DFT results

Ca3PuTi4O12 (Pm)
functional: r2SCAN+U
volume per atom: 11.4 Å3/atom

monoclinic CuMgPuSe<sub>3</sub> (#11)
functional: DFT-r2SCAN
local magnetic moment on Pu: 4.86 Bohr magnetons

monoclinic La<sub>6</sub>IrS<sub>5</sub> (#12)
functional: r2SCAN+rVV10
stiffness coefficient c<sub>11</sub>: 124 GPa
stiffness coefficient c<sub>12</sub>: 54.1 GPa
stiffness coefficient c<sub>13</sub>: 61.4 GPa
stiffness coefficient c<sub>22</sub>: 128 GPa
stiffness coefficient c<sub>23</sub>: 60.1 GPa
stiffness coefficient c<sub>33</sub>: 120 GPa

orthorhombic Ca<sub>3</sub>Ir<sub>3</sub>Zn (#63), 193Ir Mössbauer parameters
functional: DFT-r2SCAN
average isomer shift relative to Ir metal: 1.91 mm/s

orthorhombic Sc<sub>6</sub>CuC<sub>4</sub> (#63)
functional: DFT-r2SCAN
scandium 3d density of states at the Fermi energy per eV per scandium atom: 0.30
copper 3d density of states at the Fermi energy per eV per copper atom: 0.10
carbon 2p density of states at the Fermi energy per eV per carbon atom: 0.13

orthorhombic La<sub>3</sub>InTe<sub>6</sub> (#36)
functional: DFT-HSE06
theoretical direct gap E<sub>g</sub>^dir: 1.70 eV
theoretical band gap including spin-orbit coupling: 1.35 eV
theoretical direct band gap with SOC: 1.51 eV

La2ScMgO (P4/mmm)
functional: DFT-r2SCAN
principal component of the electric field gradient at the lanthanum site: -3.37 ×10²¹ V/m²
asymmetry parameter η of the La EFG tensor: 0.77
absolute value of eQV_zz/h at the lanthanum nucleus: 16.8 MHz
highest-frequency La NQR line: 3.37 MHz
principal component of the electric field gradient at the scandium site: -8.98 ×10²¹ V/m²
asymmetry parameter η of the Sc EFG tensor: 0.00

hexagonal TiNbB<sub>4</sub> (#191)
functional: DFT-r2SCAN
stiffness coefficient c<sub>11</sub>: 656 GPa
stiffness coefficient c<sub>12</sub>: 89.6 GPa
stiffness coefficient c<sub>13</sub>: 142 GPa
stiffness coefficient c<sub>33</sub>: 462 GPa
stiffness coefficient c<sub>44</sub>: 256 GPa